Computed values

Calculations on ordered Hf0.25Zr0.125Ti0.625N [R3m, #160] with r2SCAN-L yield a DOS within ~0.4 eV of EF of 0.403 states/eV per atom.
With rVV10, we obtain for an isolated sheet of VMoNbS6 [Cm, #8] (2-layer stack) a work function Φ of 6.02 eV.
With DFT-HSE06, we obtain for the (11-20) surface of RbLiSnF6 [P312] (8.1 Å film) a surface energy γ of 0.66 J m-2.
With DFT-PBEsol, we obtain for Cd_Ge in GeS2 [I-42d, #122] (1 of 10 replaced) (remark: doubtful) a substitutional energy of 2.27 eV.
With vdW-DF3-opt2, we obtain for Al5NAs4 [Cm] (remark: doubtful) a hole conductivity effective mass (directional harmonic mean) of 0.449 m0.
With DFT-r2SCAN, we obtain for AgInSe2 [P3m1, #156] a DOS within ~0.4 eV of EF of 0.165 states/eV per atom.
With DFT-PBEsol, we obtain for the (001) surface plane of Ag7Al3 [P-1, #2] (14.0 Å thick) a mean nearest-neighbour distance of 2.726 Å, a geometric slab thickness excluding atomic radii of 12.53 Å and a smallest interatomic separation of 2.684 Å.
With DFT-PBEsol, we obtain for CaRhP [I41md, #109] a theoretical energy gap of 0.00 eV.